Simulation summary

Calculations on the reaction 7 Al(CH3CH(CH2)CH3)3(g) + TiCl4(g) → Al3Ti(s) + 4 Al(CH3CH(CH2)CH3)2Cl(g) + 13 CH3C(CH2)CH3(g) + 13/2 H2(g) with CCSD(T) with measured sublimation enthalpies and rev-vdW-DF2's formation energy of the solid yield a ΔH_rxn(298 K) of 5.95 eV.

Calculations on Os on W's site at the top of the slip by 1/2[11-1] on (112) in W (Im-3m) with PBEsol on r2SCAN geometries (remark: not checked against measurements) yield a segregation energy at the site closest to the fault plane (negative = bound) of -0.871 eV.

Calculations on the aqueous reaction of HF with Si(NH2)2F–NHSiH3 (a molecular model of silicon nitride) to cleave the Si–N linkage (3 additional explicit H₂O, etchant at 1 mol L⁻¹, associative reaction path) with r2SCAN-D4/SMD//B3LYP-D4 (remark: this method missed its lab check; the change with temperature is unreliable; probably overstates the barrier, as another protonated group would leave first; another path, with a much lower barrier, may be taken instead; ωB97M-V's Si-N barriers are far below those from measured etch rates) yield a log10 of the reaction rate per bond in 1/s from the Eyring equation at 80 °C with 1 M etchant of 4.9.

Calculations on the etch step (*Ge)2(*SiCl)GeCl + HCl(g) → (*Ge)2GeCl2 + *SiHCl (HCl breaking the Ge-Si dimer bond) on Cl-terminated Si0.5Ge0.5(100)-(2×1) with one Cl per dimer atom (central Ge, starting bonds to Cl/Ge/Ge/Si = 2.16/2.44/2.45/2.47 Å, dissociation of the 2.47 Å bond, 1.22 nm² per cell) with rev-vdW-DF2//r2SCAN+rVV10 (remark: r2SCAN+rVV10 missed its lab check on barriers; one random arrangement of the alloy) yield an energy barrier from the adsorbed reactants to the transition state of 1.49 eV, a ΔE‡ measured from the separated reactants of 1.33 eV, an activation energy of the reverse reaction of 1.21 eV and an effective barrier (largest energy rise from an earlier to a later state along the pathway) of 1.49 eV.

With r2SCAN+rVV10, we obtain for the 8-cation-layer α-Al2O3(0001) slab (corundum, R-3c) in vacuum (Miller indices based on a 4.8 × 4.8 × 13.0 Å unit cell, replacement of 3 O with 2 N, 1 such per 20 Å² cell on each surface) (remark: not checked against measurements; it may have no barrier to the lower form; only metastable) an effective co-ordination number of cation layer 1, counting inwards from the face whose vacuum level is higher of 4.3, an effective co-ordination number of cation layer 2, counting inwards from the face whose vacuum level is higher of 5.3, an effective co-ordination number of cation layer 3, counting inwards from the face whose vacuum level is higher of 5.7, an effective co-ordination number of cation layer 4, counting inwards from the face whose vacuum level is higher of 5.8, an effective co-ordination number of cation layer 5, counting inwards from the face whose vacuum level is higher of 5.8 and an effective co-ordination number of cation layer 6, counting inwards from the face whose vacuum level is higher of 5.4.

Calculations on an O atom (neighbours Zn at 1.97 Å (which has 4 O), In at 2.10 Å (5 O), In at 2.15 Å (5 O), In at 2.55 Å (6 O); 3.25 Å from the defect) at interstitial H (charge -1; as H on metal; nearest metals Ga at 1.6 Å, In at 2.7 Å, Zn at 2.8 Å, In at 3.1 Å and Ga at 3.5 Å) in a-In–Ga–Zn–O with cation ratio In:Ga:Zn = 2:2:1 with DFT-r2SCAN (remark: such values missed their lab check; a learned potential made the glass; usually not the lowest form at this charge; includes a lasting rearrangement of the glass) yield an oxygen-17 quadrupolar coupling C_Q of 3.32 MHz and an EFG tensor asymmetry of 0.57.

With binary-encounter-Bethe (BEB) theory on Hartree-Fock orbitals with an ωB97M-V threshold, we obtain for gaseous In(O)Me (name: methyloxoindium) (remark: not checked against measurements) a Maxwell-averaged electron ionisation rate coefficient ⟨σv⟩ at Te = 2 eV of 4.7e-16 m³/s, a Maxwell-averaged electron ionisation rate coefficient ⟨σv⟩ at Te = 3 eV of 2.9e-15 m³/s, a Maxwell-averaged electron ionisation rate coefficient ⟨σv⟩ at Te = 5 eV of 1.5e-14 m³/s and a Maxwell-averaged electron ionisation rate coefficient ⟨σv⟩ at Te = 10 eV of 6.8e-14 m³/s.

Calculations on V_O with added Se near the a-SiO2/a-InGaZnO4 interface (model 2) (within non-crystalline InGaZnO4, 1.2 Å from interface no. 1) with DFT-r2SCAN (remark: one site in one model; the defect moves or rebonds away from this site; a nearby site is lower; a lower structure may be missing; not checked against measurements) yield a Se binding energy with EF at the conduction band edge of a-InGaZnO4 (free-atom reference, positive = bound) of 3.85 eV.

With DD-r2SCAN, we obtain for the C_Si–Cu_i pair in diamond cubic Si (N↑ − N↓ equivalent to 0 μB at q = +1 and 1 μB at q = 0) (remark: one charge is never the lowest (negative U); the pair isn't bound at some charges; such barriers missed their lab check, and real ones can be far lower) a Marcus barrier height for electron trapping at the defect with charge +1 of 0.31 eV.

With DFT-r2SCAN, we obtain for tetragonal SnO2 (P42/mnm) with 6.25% of the Sn atoms replaced by Mo (1.7×10²¹ cm⁻³) (neutral dopants arranged periodically, fixed undoped r2SCAN cell, without spin-orbit interaction) (remark: not checked against measurements; dopant states pin the Fermi level, so the carrier count is an estimate) a spin magnetic moment per dopant atom of 1.98 μB, a spin magnetic moment at the Mo site of 1.66 μB and a magnetic moment μNN on the neighbors of Mo of 0.02 μB.

Calculations on a free-standing (110) film of 10 cation layers cut from rock salt (Fm-3m) MgO (2×2 cell, with 2 × (O added as a peroxide) on each face per 50 Å² cell) with r2SCAN+rVV10 (remark: not checked against measurements) yield an average bond length d_avg of surface O coordinated to 4 metal atoms of 1.99 angstrom, an average Bader charge of 4-fold coordinated surface O of -1.63 e, a mean bond length of peroxide O bound to 2 cations (at the surface) of 2.03 Å, a mean Bader charge of peroxide O bound to 2 cations (at the surface) of -0.81 e, a mean bond length of peroxide O bound to 3 cations (at the surface) of 2.09 Å and a mean Bader charge of peroxide O bound to 3 cations (at the surface) of -0.91 e.

Calculations on a pristine free-standing h-BN monolayer with one N atom on its surface (at its landing site) with rev-vdW-DF2 on r2SCAN+rVV10 geometries yield a total magnetic moment of 1 μB.

Calculations on the reaction [C2H3O2]* + Ru(dmbd)(CO)3 → [C2H3O2]Ru(dmbd)(CO)2* + CO (Ru(dmbd)(CO)3 = tricarbonyl(2,3-dimethylbutadiene)ruthenium) at a full inhibitor layer of acetic acid (bound by AcOH + NH2* → C2H3O2* + NH3; 4.3 per nm²), less one molecule per cell, on amorphous Si3N4 with 4.3×10¹⁴ cm⁻² NH2 and 4.3×10¹⁴ cm⁻² NH (at a gas pressure of 10 Pa, in a 1.16 nm² simulation cell) with transition-state theory on HSE06-D3(BJ)//r2SCAN+rVV10 (remark: not checked against measurements; an unconfirmed saddle; its edge-sharing tetrahedra may be unusually reactive; one patch of a glass that a learned potential made; the slab has a lower form; with estimated vibrations) yield a common logarithm of the forward reaction rate coefficient (per second, from the adsorbed state) at 250 °C of -7.2.

Calculations on the reaction O-H* + Ru(EtCp)(dmpd) → O-Ru(EtCp)* + Hdmpd (Ru(EtCp)(dmpd) = (2,4-dimethylpentadienyl)(ethylcyclopentadienyl)ruthenium) at a full inhibitor layer of acetic acid (bound by AcOH + OH* → C2H3O2* + H2O; 3.4 per nm²), less one molecule per cell, on amorphous SiO2 surface bearing 4.1 OH groups per nm² (at a gas pressure of 10 Pa, in a 1.45 nm² simulation cell) with transition-state theory on optB88-vdW//r2SCAN+rVV10 (remark: not checked against measurements; one patch of a glass that a learned potential made; the slab has a lower form; with estimated vibrations) yield a lg(r_net / s⁻¹) per site, competing pathways excluded, T = 150 °C of -4.9, a lg(r_net / s⁻¹) per site, competing pathways excluded, T = 250 °C of -4.2 and a lg(r_net / s⁻¹) per site, competing pathways excluded, T = 350 °C of -3.8.

With HSE06 ΔSCF, we obtain for a Si atom (bonded to 1 H at 1.48 Å, 1 O at 1.66 Å and 2 Si at 2.31 to 2.33 Å; 0.6 Å into the Si from the Si/SiO2 interface at the channel's upper face) in a stack of ZrO2/SiO2 gate stack on Si(001) (remark: atoms' shifts narrowly missed their lab check; one small model of the interface; the frozen core made Si's shifts 12% too large in test molecules) a Si 2p CLS vs. mean BE inside the Si of 0.94 eV.

Calculations on an O atom (bonded to 4 In; to 3 In without the defect; 3.68 Å from the defect) at interstitial H (charge +1; as a hydroxyl; nearest metals In at 2.7 Å, In at 2.7 Å, In at 2.8 Å, In at 2.8 Å and In at 2.9 Å) in a-In–Ga–Zn–O with cation ratio In:Ga:Zn = 10:1:1 with HSE06 on r2SCAN geometries (remark: such values missed their lab check; a learned potential made the glass) yield an oxygen-17 quadrupolar coupling C_Q of 1.67 MHz.

Calculations on vacancy-mediated migration of Au in TiN (#225) (N sublattice, paired with V_N, rich limits at the elemental references or the onset of spontaneous vacancy formation, other compounds not considered) with RPBE on r2SCAN geometries (remark: the same calculation in r2SCAN missed its lab check; diffusion in real samples may be far faster) yield an activation energy of diffusion with equilibrium vacancies, Ti-rich of 3.05 eV and an activation energy of diffusion with equilibrium vacancies, N-rich of 4.82 eV.

Calculations on the electron-attachment-induced fragmentation of vapor-phase Mo(CF3)F5 into Mo(CF3)F4⁻ and neutral F with B2GP-PLYP-D3(BJ)//ωB97X-D3(BJ) (remark: not checked against measurements) yield an Eth (thermochemical, 0 K) of -0.20 eV.

With B2GP-PLYP-D3(BJ)//ωB97X-D3(BJ), we obtain for the gas-phase dissociative electron attachment e⁻ + SiCl3 → SiCl2⁻ + Cl (remark: not checked against measurements) an Eth (thermochemical, 0 K) of 1.67 eV.

With r2SCAN-D4//ωB97X-D3(BJ), we obtain for gaseous MoS (name: molybdenum monosulfide) (remark: not checked against measurements) an IE_v of 7.47 eV, an AIE of 7.46 eV, a vertical electron affinity EA_v of 1.49 eV, an AEA of 1.59 eV and an anion vertical detachment energy of 1.63 eV.

With r2SCAN+rVV10, we obtain for a free-standing (110) film of 8 cation layers cut from polar orthorhombic (Pca21) Hf0.5Zr0.5O2 (polar axis c, Hf and Zr in alternate planes, with 1 × (O replaced by 2 Cl) on each face per 37 Å² cell) (remark: not checked against measurements) an average bond length d of surface Cl atoms with 1 cation neighbor of 2.37 angstrom, an avg. Bader charge of surface Cl (1-fold cation-coordinated) of -0.63 e, an average bond length d_avg of surface Cl coordinated to 2 metal atoms of 2.71 angstrom, an average Bader charge of 2-fold coordinated surface Cl of -0.69 e, an average bond length d_avg of surface O coordinated to 3 metal atoms of 2.09 angstrom and an average Bader charge of 3-fold coordinated surface O of -1.29 e.

With transition-state theory on r2SCAN+rVV10, we obtain for the reaction Ru(tmm)(CO)3 → Ru(tmm)(CO)2* + CO (Ru(tmm)(CO)3 = tricarbonyl(trimethylenemethane)ruthenium) at a full inhibitor layer of acetylacetone (enol) (bound by Hacac + OH* → C5H7O2* + H2O; 3.3 per nm²) on amorphous HfO2 surface bearing 6.7 OH groups per nm² (at a gas pressure of 10 Pa, in a 1.19 nm² simulation cell) (remark: not checked against measurements; from a constrained structure, not a true saddle; one patch of a glass that a learned potential made; with estimated vibrations) a log10(ν / s⁻¹) of the reaction out of the adsorbed state at 250 °C of 13.2 and a common logarithm of the forward reaction rate coefficient (per second, from the adsorbed state) at 250 °C of -26.6.

With r2SCAN-D4//ωB97X-D3(BJ), we obtain for the gas-phase electron-impact dissociative ionization e + MoCl2Br3 → MoClBr3⁺ + Cl + 2e (remark: not checked against measurements) an Eth (thermochemical, 0 K) of 10.32 eV.

Calculations on wurtzite GaN alloyed with Fe at 8.33% of the cation sites (cell and ions relaxed to zero stress, single Ga44Fe4N48 SQS cell) with r2SCAN+rVV10 yield a Q_Bader(Ga), mean of 1.67 e, a Q_Bader(Fe), mean of 1.54 e and a Q_Bader(N), mean of -1.66 e.

With HSE06 (relaxed in HSE06), we obtain for F-doped amorphous In-Zn-O (one F_O, In:Zn = 1:2) (average over sites) (remark: a learned potential made the glass; not checked against measurements; some sites trap no further electrons; some of its traps are shallow in r2SCAN, and may ionise in a larger cell) a (1+/1-) thermodynamic transition level below the conduction band edge of -0.95 eV.

With r2SCAN+rVV10//rev-vdW-DF2, we obtain for the surface step Ta(CH3)3Cl2* + AlH3* → Ta(CH3)3Cl* + AlH3Cl* on the aluminum-terminated (110) face of Al3Ta (remark: this method puts whole depositions too far uphill; an adsorbed state has a lower form, perhaps behind a barrier) a ΔE_rxn (species adsorbed separately) of -1.82 eV.

With r2SCAN+rVV10, we obtain for the polar Pca2₁ phase of Hf0.5Zr0.5O2 with 12.5 cat.% Lu and 12.5 cat.% Nb (cell and ions relaxed to zero stress, single Hf12Zr12Lu4Nb4O64 SQS cell) a mean static dielectric constant at fixed strain of 24.5, a low-frequency dielectric constant along [100], the long axis, at constant strain of 21.5, an εb at fixed strain (static) of 26.7 and an εc at fixed strain (static, polar axis) of 25.5.

With r2SCAN-D4/SMD//B3LYP-D4 with no outer waters, we obtain for the aqueous conversion of [ZnCl2(H2O)2] (tetrahedral, singlet) to [ZnCl2(H2O)3] (trigonal bipyramidal, singlet) (H₂O(l) used to balance the equation) (remark: not checked against measurements) a standard Gibbs energy difference (products − reactants) at 25 °C of 0.9 kJ mol⁻¹.

Calculations on an O atom (neighbours Ga at 1.88 Å (which has 4 O), Zn at 1.96 Å (4 O), In at 2.16 Å (4 O), Zn at 2.28 Å (4 O); 2.61 Å from the defect) at an O vacancy holding one H (charge +1; as H on metal; the missing O was bonded to 1 In, 1 Ga and 1 Zn; nearest metals Ga at 1.6 Å, In at 2.1 Å, Zn at 2.4 Å, Zn at 3.2 Å and Zn at 3.3 Å) in a-In–Ga–Zn–O with cation ratio In:Ga:Zn = 1:1:2 with LAK ΔSCF on r2SCAN geometries (remark: not checked against measurements; a learned potential made the glass; without the cell's charged background, about 0.2 eV higher per unit of positive charge) yield an EB(O 1s) − ⟨EB(O 1s, defect-free film)⟩ of 0.79 eV.

Calculations on ferroelectric orthorhombic (Pca2_1) ZrO2(111) sandwiched between short-circuited Pt(111) electrodes (6 cation planes thick, fcc Pt strained to fit the film, abrupt single-domain model, polarization counted from cubic fluorite, planes counted from the interface that the polarization points away from) with r2SCAN+rVV10 (remark: not checked against measurements) yield a DOS at the Fermi level in cation layer 1 of 0.026 per eV per cation, a DOS at the Fermi level in cation layer 2 of 0.0017 per eV per cation, a DOS at the Fermi level in cation layer 3 of 9.6e-05 per eV per cation, a DOS at the Fermi level in cation layer 4 of 0.00013 per eV per cation, a DOS at the Fermi level in cation layer 5 of 0.0022 per eV per cation and a DOS at the Fermi level in cation layer 6 of 0.033 per eV per cation.

With HSE06 (partly with r2SCAN force constants) + T-matrix and Boltzmann transport, we obtain for a Te_As center in ZB InAs (q = +1, defect density 1×10²⁰ cm⁻³, without phonon-carrier scattering) (remark: the same calculation in r2SCAN missed its lab check on dopants that give free carriers; the defect's scattering is probably a little low) a lattice contribution to thermal conductivity at 300 K including boundary scattering with Lb = 20 nm of 3.08 W m⁻¹ K⁻¹, a lattice contribution to thermal conductivity at 300 K including boundary scattering with Lb = 100 nm of 6.50 W m⁻¹ K⁻¹ and a lattice contribution to thermal conductivity at 300 K including boundary scattering with Lb = 1000 nm of 12.8 W m⁻¹ K⁻¹.

With optB88-vdW//rev-vdW-DF2, we obtain for Al(CH3)2Cl adsorbed on Al-terminated γ-TiAl(110) precovered with 8.8 Cl per nm² (in-plane cell area 1.37 nm²) (remark: the same calculation in rev-vdW-DF2 missed its lab check on clean surfaces; the surface itself rearranges; the layer rearranges into a lower form than its reference; an adsorbed state may be short-lived; the search may have missed a lower arrangement of the layer; may include a further rebuilding of the surface; the layer is metastable; it binds differently on the clean surface) a coverage-induced change in adsorption energy from the clean surface (positive if weaker) of 0.78 eV.